Simulation summary

V2Cl3Br3 in P-62m by r²SCAN+rVV10 (remark: doubtful: it includes the strain energy of another functional's geometry) -> formation energy -1.5 eV per atom
HfAuIn in I4/mmm, #139, In_Hf[0] defect, 30-atom host supercell, chemical potentials taken from the elemental phases by PET-OMAD-S (machine-learned potential) -> ΔEf 0.9 eV
HfCoAl in P31m, #157, Hf_Co[0] defect (9-fold site), supercell size: 27 atoms by r2SCAN -> mean radial shift ⟨Δr⟩ of the defect's first neighbours (negative if inward) 0.162 Å, max. displacement of host atoms 0.399 Å
Bi₃PS₃ in P2₁/m, #11 by PBEsol -> cell parameter a 7.975 Å, b 4.071 Å, cell parameter along the c axis 11.28 Å, density 6.946 g/cm^3, average distance from each atom to its closest neighbor 2.697 Å, lattice angle β of the conventional cell 99.99 deg
La₂Pd₆B in R3̄m, #166, Al_B defect, 1 of 4 replaced by r2SCAN -> cell parameter a 5.905 Å, cell parameter along the c axis 16.00 Å, mean dopant–neighbour distance over the 6 closest atoms 2.501 Å, relative change in volume per atom 2.420 %
Mg4Hg6Te5S3Se2 in C2 by MS0 (remark: doubtful: it includes the strain energy of another functional's geometry) -> formation energy -0.6 eV per atom
TaS₂ in R3̄m, #166, W_Ta defect, 1 of 8 replaced by rVV10 -> substitution energy 1.7 eV
Ta3NbV2C6 in P3m1, Mn substituting for V (site 2 of 2), 1 in 8 by r2SCAN (remark: doubtful) -> cell parameter a 3.111 Å, cell parameter along the c axis 15.01 Å, mean dopant–neighbour distance over the 6 closest atoms 2.131 Å, relative change in volume per atom 0.364 %
rock-salt ScSe in Fm-3m, (110) surface, 21.0 Å film by HISS -> calculated E_gap 0.0 eV
TiCu₃S₄ in P4̄3m, #215, Se_S defect, 1 of 16 replaced by r2SCAN -> substitution energy 0.2 eV
YCu2Si2, (100) film, about 8 Å thick by HISS -> calculated E_gap 0.0 eV
Cr2Al3 in P4132, (001) surface, 12.9 Å film by PBEsol (remark: doubtful) -> magnetic moment per atom 0.0 μB/atom
RhTeBr in P3m1 by GW (G0W0 from r²SCAN) -> calculated Eg^dir 1.884 eV
MgLaAg2 in P63/mmc, (11-20) surface, 9.6 Å film by WC (remark: doubtful: it includes the strain energy of another functional's geometry) -> surface energy 1.1 J m-2
NiGe in P6/mmm, #191, (101̄0) surface, film thickness 10.0 Å by WC -> near-Fermi-level density of states (DOS, window half-width ≈ 0.2 eV) 0.681 states/eV per atom
In2AlP3 in Pm, Ge substituting for Al (site 2 of 2), 1 in 4 by r2SCAN -> substitution energy 2.2 eV